DFT results

Q: What does transition-state theory on ωB97M(2)//PBE0-D3(BJ) give for the gas-phase reaction BiPh3 + NH3 → BiPh2(NH2) + C6H6 (remark: not checked against measurements; the barrier from the reactants' complex may be much higher)?
A: The log10 of the rate per molecule in s⁻¹ under 100 Pa of the co-reactant (200 °C) is -15.9, the log10 of the rate per molecule in s⁻¹ under 100 Pa of the co-reactant (300 °C) is -12.7 and the log10 of the rate per molecule in s⁻¹ under 100 Pa of the co-reactant (400 °C) is -10.4.

Task: estimate the optB88-vdW//rev-vdW-DF2 result for atomic H adsorbed on Mo(110) precovered with 6.8 N per nm² (1.75 nm² cell) (remark: the same calculation in rev-vdW-DF2 missed its lab check on clean surfaces; the clean surface's cell may differ in width).
Answer: change in adsorption energy from the clean surface (positive if weaker) 0.14 eV

Task: estimate the r2SCAN+rVV10 result for a surface O atom (bonded to H and Ga; accepting 2 H bonds from O; 0.6 Å below the surface's top heavy atom; one of 2 alike) of (010) β-Ga₂O₃ hydroxylated to 5.8 bridging and 5.8 terminal OH/nm².
Answer: bond length O-H 0.96 Å, bond length O-Ga 1.89 Å and shortest hydrogen-bond length from H to its acceptor (accepted from O) 1.77 Å

Task: estimate the PBEsol on HSE06 geometries result for C on Al's site next to N on O's site in alpha-Al2O3 (R-3c) (charge -1, spin 1/2, about C1 symmetry, nucleus: Al with 6 O at 1.75 to 2.12 Å, 3.15 Å from the atom with the most spin) (remark: this charge is never the stable one).
Answer: quadrupole coupling eQVzz/h of ²⁷Al -7.90 MHz and net spin on the atom (in its Voronoi cell) 0.009 electrons

Q: What does r2SCAN+rVV10 give for the reaction AsH3(g) → AsH2* + H* (dissociative adsorption; AsH2 goes to the Ga atom and H to the As atom) at the two atoms of one dimer (bare Ga and bare As) on clean GaAs(001)-c(4×4)α surface (the dimer is the middle one of its block, 1.28 nm² cell)?
A: The zero-point correction to the activation barrier (from the adsorbed state) is -0.10 eV, the zero-point correction to the transition-state energy (relative to the separated reactants) is -0.05 eV, the zero-point correction to the adsorption energy before reaction is 0.06 eV and the zero-point correction to the reaction energy (from the separated reactants to the product) is 0.04 eV.

Q: What does PBEsol on r2SCAN geometries give for glide on (0001) with slip vector 1/3[1-100] in hexagonal zirconium (P6₃/mmc, hexagonal) (under 2% tensile biaxial strain in the plane) (remark: not checked against measurements)?
A: The unstable stacking fault energy (relaxed only along the normal) is 276 mJ/m² and the fault energy after the whole slip (relaxed only along the normal) is 225 mJ/m².

Task: estimate the HSE06 on r2SCAN geometries result for an O atom (bonded to 1 In, 1 Ga and 1 Zn; 2.94 Å from the defect) at an O vacancy holding one H (charge +1; as H on metal; the missing O was bonded to 1 Ga and 2 Zn; nearest metals Zn at 1.9 Å, Ga at 1.9 Å, Zn at 2.3 Å, Zn at 3.5 Å and In at 3.6 Å) in amorphous In-Ga-Zn oxide (In:Ga:Zn = 1:1:4) (remark: such values missed their lab check; a learned potential made the glass).
Answer: quadrupole coupling C_Q of ¹⁷O -4.44 MHz

Task: estimate the GGA-PBEsol result for polar orthorhombic (Pca21) ZrO2 ((111) film at +2% biaxial strain, uniform polarization reversal with the polar and spacer layers swapping roles) (remark: not checked against measurements; another path to the same state is lower).
Answer: switching barrier 78.7 meV per formula unit

Task: estimate the rev-vdW-DF2//r2SCAN+rVV10 result for the reaction [C8H19O3P]* + Mo(CO)6 → [C8H19O3P]Mo(CO)5* + CO at a full inhibitor layer of octylphosphonic acid (bound by OctPO3H2 → PC8H18O3* + ½ H2; 5.4 per nm²) on clean tungsten (110) surface (1.48 nm² cell) (remark: not checked against measurements; from a constrained structure, not a true saddle).
Answer: transition-state energy (relative to the separated reactants) 6.84 eV and activation barrier (from the adsorbed state) 7.31 eV

Q: What does HSE06 on r2SCAN geometries give for an In atom (neighbours O at 2.08, 2.09, 2.15 and 2.17 Å; nearest metal Zn at 3.35 Å; 2.25 Å from the defect) at an O vacancy (charge +1; the missing O was bonded to 2 In and 2 Zn; nearest metals Zn at 1.7 Å, In at 2.3 Å, In at 2.8 Å, Zn at 3.1 Å and Ga at 3.1 Å) in amorphous oxide with a metal composition of In:Ga:Zn = 1:1:2 (remark: not checked against measurements; a learned potential made the glass; it may ionize in a larger cell; this method's Ga and In couplings were 30 to 70% too small in two measured radicals; the isotropic part lacks core polarization; this form is never the stable one in HSE06)?
A: The isotropic ¹¹⁵In hyperfine coupling is 107 MHz, the principal ¹¹⁵In hyperfine value (smallest in size) is 105 MHz, the principal ¹¹⁵In hyperfine value (middle in size) is 106 MHz and the principal ¹¹⁵In hyperfine value (largest in size) is 111 MHz.

Task: estimate the r²SCAN result for a Ge dangling bond back-bonded to three Ge atoms near the Al₂O₃/Ge(001) interface (0.7 Å into the Ge from interface 1, the upper (001) face of Ge against Al2O3, total charge +1, reaction: Ge-H → bare Ge + H in a nearby bond) (remark: one path at one site in one model; the bonds that change differ from those named; an end point may not be fully relaxed; more than one step, with one saddle converged; not checked against measurements).
Answer: reverse barrier 0.08 eV

Q: What does r²SCAN give for Mn substitution for Si at the (110) TB in MnP-type NiSi (substituting on the most open Si site, one solute atom per 0.68 nm²) (remark: not checked against measurements)?
A: The segregation energy from a substitutional site in bulk NiSi (negative if bound) is -0.06 eV.